Computed values

GGA-PBEsol run on CaMg2N2O8 (space group #147) finished: formation energy = -1.38 eV per atom
PET-OMat-S (machine-learned potential) run on Sc4PAsSb2 (space group P2/m) finished: formation energy = -1.16 eV per atom
GGA-PBEsol run on ordered Sc0.25Ga0.5Al0.25N (space group #82) finished: formation energy = -1.05 eV per atom
PET-OMAD-S (machine-learned potential) run on TiMo2N (space group #129) finished: formation energy = -0.90 eV per atom